DFT results

compound & space group & system & theory & result \\
\hline
CrTaN2 & R-3m & - & DFT-PBEsol & electronic density of states near the Fermi level (within about 0.2 eV) 0.483 states/eV per atom; mean Fermi velocity ⟨v$_{F}$⟩ 5.357 10⁵ m/s; electron spin polarization in an energy window around E$_{F}$ -6.24 %; maximum local spin moment 1.876 Bohr magnetons \\
S$_{5}$V$_{2}$ & P2/m & pressure: 1.5 GPa & DFT-r2SCAN & electronic density of states near the Fermi level (within about 0.2 eV) 0.406 states/eV per atom; electron spin polarization in an energy window around E$_{F}$ 35.42 %; maximum local spin moment 1.052 Bohr magnetons \\